First-principles data

compound, symmetry, method, atomic volume [A^3/atom]
monoclinic AlScY2N4, #10, PET-OMAD-S+D3(BJ) (machine-learned potential), 12
tetragonal Ga3PAs2, #119, DFT (LDA), 21
rhombohedral AuAsO2, #166, DFT (LDA), 14
rhombohedral Sn6GeC9, #160, PET-MAD-S 1.6 (machine-learned potential), 15